Calculated properties

1. SiC (P63mc), Si_C at the Si core of the basal 90° Shockley partial, 4H polytype, Burgers vector 1/3⟨1-100⟩, line along ⟨11-20⟩, glide plane (0001), core structure: glide set, with the double-period reconstruction, one defect per 12.3 Å of line: HSE06 on r2SCAN geometries (remark: the same calculation in r2SCAN missed its lab check in Si) binding energy to the dislocation in charge state 0 (positive = attractive) 2.36 eV, binding energy to the dislocation in charge state +1 (positive = attractive) 2.72 eV
2. GaAs (gallium arsenide) (F-43m), Ga-site Cu at a perfect 60° dislocation with Ga core, Burgers vector 1/2⟨110⟩, line along ⟨110⟩, glide plane (111), core structure: glide set, with a 5/7 ring and a single period, one defect per 16.0 Å of line: r2SCAN (remark: this method missed its lab check in Si) Eb to the dislocation (Eb > 0 attractive), EF at midgap, q_core = 0, q_bulk = -2 0.65 eV, binding energy to the dislocation in charge state 0 (positive = attractive) 1.08 eV, binding energy to the dislocation in charge state -1 (positive = attractive) 0.64 eV, binding energy to the dislocation in charge state -2 (positive = attractive) 0.68 eV